{"compound": "AlN", "space_group": "P63mc", "system": "(10-10) cleavage through a layer of substitutional Sn on Al sites, wurtzite phase, Sn areal density 1.62 nm⁻², i.e. 1 per 4 in-plane primitive cells, no net charge, cleavage between atomic layers separated by 1.79 Å, mixed Al/N termination on each side", "method": "DFT (r2SCAN)", "rigid decohesion energy at an opening of 0.25 Å [J/m2]": 0.515, "rigid decohesion energy at an opening of 0.45 Å [J/m2]": 1.262, "rigid decohesion energy at an opening of 0.65 Å [J/m2]": 2.029, "rigid decohesion energy at an opening of 0.9 Å [J/m2]": 2.878, "rigid decohesion energy at an opening of 1.4 Å [J/m2]": 4.052, "rigid decohesion energy at an opening of 2.2 Å [J/m2]": 4.856}
{"compound": "amorphous Ga2O3", "system": "Ga atom (bonded to 5 O at 1.88 to 2.02 Å), defect-free quenched configuration #8", "method": "LAK on r2SCAN geometries", "remark": "such values missed their lab check; a learned potential made the glass; the sign means little, as η is near 1", "quadrupole interaction constant C_Q of the ⁷¹Ga nucleus [MHz]": 12.5}